formula, space group, theory, formation energy [eV per atom]
rhombohedral Sn2W3O8, R3m, HSEsol, -1.80
orthorhombic TaVB3, Cmcm, DFT (r2SCAN), -0.81